Simulation summary

transition-state theory on r2SCAN+rVV10 gives the reaction O-H* + MoO2Br2 → O-MoO2Br* + HBr at a full inhibitor layer of acetic acid (bound by AcOH + OH* → C2H3O2* + H2O; 3.4 per nm²) on amorphous SiO2 surface with an OH density of 4.1 nm⁻² (1.45 nm² surface unit cell, gas-phase pressure of 10 Pa) (remark: not checked against measurements; one patch of a glass that a learned potential made; the slab has a lower form; with estimated vibrations) a common logarithm of k_des in s⁻¹ for the volatile product at 400 °C of 12.9 and a log10 of the reaction probability per impingement at T = 400 °C of -9.6.

transition-state theory on optB88-vdW//r2SCAN+rVV10 gives the reaction Ru(dmbd)(CO)3 → Ru(dmbd)(CO)2* + CO (Ru(dmbd)(CO)3 = tricarbonyl(2,3-dimethylbutadiene)ruthenium) on amorphous HfO2 with 6.7 OH per nm² (1.19 nm² cell, gas at 10 Pa) (remark: not checked against measurements; one patch of a glass that a learned potential made; other bonds change too) a common logarithm of k_des in s⁻¹ for the volatile product at 250 °C of 12.9.

transition-state theory on optB88-vdW//r2SCAN+rVV10 predicts that the reaction Ru(tmm)(CO)3 → Ru(tmm)(CO)2* + CO (Ru(tmm)(CO)3 = tricarbonyl(trimethylenemethane)ruthenium) at a full inhibitor layer of trichloro(propyl)silane (bound by Si(nPr)Cl3 + H* → SiC3H7Cl2* + HCl; 2.6 per nm²) on amorphous Si3N4 with 4.3 NH2 and 4.3 NH per nm² (1.16 nm² cell, gas at 10 Pa) (remark: not checked against measurements; its edge-sharing tetrahedra may be unusually reactive; one patch of a glass that a learned potential made; the slab has a lower form; with estimated vibrations) has a common logarithm of k_des in s⁻¹ for the volatile product at 250 °C of 12.9.